| Crystal | Space group | Functional | Longitudinal speed of sound in a polycrystal [km/s] | Transverse speed of sound in a polycrystal [km/s] | Elastic Debye temperature [K] |
|---|---|---|---|---|---|
| SnGe7Te4 | Cm | rVV10 | 3.365 | 1.827 | 194.9 |